According to r2SCAN, Sr3Ta2HfO9 in P-3m1 has a theoretical density of 7.840 g/cm3, an average nearest-neighbor distance ⟨dNN⟩ of 2.185 angstrom, an a of 5.746 angstrom, a c-axis lattice parameter of 7.017 angstrom and a mean bond length between the Hf site and its 6 nearest neighbours of 2.065 angstrom.

According to r2SCAN, CdCu₄Hf in F4̄3m, No. 216 has a theoretical density of 10.70 g/cm3, an average nearest-neighbor distance ⟨dNN⟩ of 2.605 angstrom, an a of 6.968 angstrom and a mean bond length between the Hf site and its 16 nearest neighbours of 2.921 angstrom.

At the r2SCAN level, CrAl₂TeO₈ in Cmmm, No. 65 shows a theoretical density of 5.204 g/cm3, an average nearest-neighbor distance ⟨dNN⟩ of 1.896 angstrom, an a of 6.175 angstrom, a b-axis lattice constant of 6.359 angstrom, a c-axis lattice parameter of 5.875 angstrom and a mean bond length between the Al site and its 6 nearest neighbours of 1.906 angstrom.

According to r2SCAN, CuV in P4/mmm, No. 123 has a theoretical density of 7.743 g/cm3 and a mean bond length between the Cu site and its 12 nearest neighbours of 2.597 angstrom.

At the r2SCAN level, PbCd2SnS4 in Pmmm shows a theoretical density of 6.161 g/cm3, an average nearest-neighbor distance ⟨dNN⟩ of 2.819 angstrom, an a of 4.009 angstrom, a b-axis lattice constant of 5.677 angstrom, a c-axis lattice parameter of 8.040 angstrom and a mean bond length between the S site and its 6 nearest neighbours of 2.839 angstrom.

According to PBEsol, CoMn in Pm3̄m, No. 221 (ε_[001] = +4.5%, uniaxial) has a theoretical density of 8.408 g/cm3, an average nearest-neighbor distance ⟨dNN⟩ of 2.446 angstrom, a shortest center-to-vertex distance in the Co coordination polyhedron of 2.446 angstrom, a longest center-to-vertex distance in the Co coordination polyhedron of 2.446 angstrom and an average strain perpendicular to the loading direction of -1.452 %.

According to r²SCAN+D3(BJ), Mo₃ReS₇Se in P3m1, No. 156 has a theoretical density of 5.906 g/cm3, an average nearest-neighbor distance ⟨dNN⟩ of 2.408 angstrom, an a of 3.201 angstrom, a c-axis lattice parameter of 24.64 angstrom and a mean bond length between the Re site and its 6 nearest neighbours of 2.382 angstrom.

At the PBEsol level, Ru3Ni in P4/mmm shows a theoretical density of 11.84 g/cm3, an average nearest-neighbor distance ⟨dNN⟩ of 2.587 angstrom, an a of 2.632 angstrom, a c-axis lattice parameter of 7.325 angstrom and a Ru-site bond distance averaged over the first neighbor shell of 2.736 angstrom.